First-principles data

amorphous form of InGaZnO₄, O atom (bonded to 1 In, 1 Ga and 1 Zn; 3.86 Å from the defect) at interstitial H (charge -1; as H on metal; nearest metals In at 1.9 Å, In at 2.2 Å, Ga at 2.6 Å, Ga at 2.6 Å and Zn at 2.8 Å) | r2SCAN (remark: such values missed their lab check; a learned potential made the glass; usually not the lowest form at this charge) | NQCC C_Q for ¹⁷O: 4.19 MHz | quadrupolar asymmetry parameter ηQ: 0.47